Simulation summary

rev-vdW-DF2 gives surface-bound SiI3CH2CHCH2 on silicon-terminated NiSi2(111) a d_min(C–Si), adsorbate C to surface Si of 1.95 Å, a longest C-C bond length in the adsorbate of 1.58 Å, an intramolecular C–Si bond length of the adsorbed species of 1.90 Å and a maximum Si–I bond distance in the adsorbate of 2.48 Å. rev-vdW-DF2 predicts that adsorbed CH3C(CH2)(CH3)N on silicon-terminated MoSi2(10-11) (hexagonal polymorph) has a d_min(C–Si), adsorbate C to surface Si of 1.95 Å, a d_min(N–Si), adsorbate N to surface Si of 1.75 Å, a d_min(N–Mo), adsorbate N to surface Mo of 2.07 Å, a longest C-C bond length in the adsorbate of 1.58 Å and an intramolecular C–N bond length of the adsorbed species of 1.50 Å. rev-vdW-DF2 gives SiICH2CHCH2* on Co/Si-terminated CoSi2(110) (remark: the surface itself rearranges) a d_min(C–Si), adsorbate C to surface Si of 1.93 Å, a d_min(Si–Co), adsorbate Si to surface Co of 2.23 Å, a shortest bond from adsorbate Si to surface Si of 2.38 Å, an internal C-C bond length of the adsorbate of 1.53 Å, an intramolecular C–Si bond length of the adsorbed species of 1.93 Å and an intramolecular Si–I bond length of the adsorbed species of 2.49 Å. rev-vdW-DF2 predicts that EtCp adsorbed on Ni/Si-terminated NiSi(111) has a d_min(C–Si), adsorbate C to surface Si of 1.92 Å and a longest C-C bond length in the adsorbate of 1.55 Å. rev-vdW-DF2 predicts that cyclo[CH2CH2CH2CH2CHCH] adsorbed on Si/Ti-terminated C54-TiSi2(131) (axes a < b < c) has a d_min(C–Si), adsorbate C to surface Si of 1.95 Å, a d_min(C–Ti), adsorbate C to surface Ti of 2.63 Å, a d_min(H–Ti), adsorbate H to surface Ti of 2.04 Å, an intramolecular C–H bond length of the adsorbed species of 1.15 Å and a longest C-C bond length in the adsorbate of 1.54 Å.